Simulation summary

According to ωB97M-V//ωB97X-D3(BJ), gaseous WCp2H2 (name: bis(cyclopentadienyl)dihydridotungsten) has a W(5d) character of the hole left by vertical ionisation of 75 %, a C(2p) character of the hole left by vertical ionisation of 22 % and an rms radius of the orbital vacated by ionization without geometry relaxation of 1.7 Å.
According to r2SCAN meta-GGA, H interstitial in amorphous InGaZnO4 (q = +1, hydroxyl, r(O–Ga) = 1.84 Å, r(O–In) = 2.12 Å, r(H···O) = 1.43 Å for the next-nearest O) (remark: a learned potential made the glass; this method's wavenumbers just missed their lab check) has a harmonic O–H stretch wavenumber of 2281 cm-1, a bond length d(O-H) of 1.042 Å and a Bader net charge on hydrogen of 0.64 e.
According to HSE06//r2SCAN+rVV10, restructured a-SiO2 terminated by free OH after adsorption of 2.8 HF molecules per nm² (1.45 nm² supercell) (remark: a rebuilt layer, which a real surface needn't reach; one patch of a glass that a learned potential made) has a ΔV_vac relative to the unmodified surface, referenced to the bulk-like potential in the slab interior of 0.32 eV.
At the HSE06 on r2SCAN geometries level, GaN (space group P63mc) doped with 1.2×10²¹ cm⁻³ Te (2.78% of the N sublattice) (periodically repeated neutral dopants, lattice constants fixed at the undoped r2SCAN values, no SOC) (remark: not checked against measurements) shows an rms electron–impurity matrix element times supercell volume at momentum transfer 0.61 Å⁻¹, 1.21 eV from the band edge of 110 eV Å³.